At the rev-vdW-DF2 with HSE06 band edges level, the Pd(W) defect in 2H-S2W (chemical potentials referenced to the elemental phases) (remark: not checked against measurements) shows a defect formation energy E^f for a mid-gap Fermi level of 4.74 eV and a stable charge state q at midgap E_F of -1 e.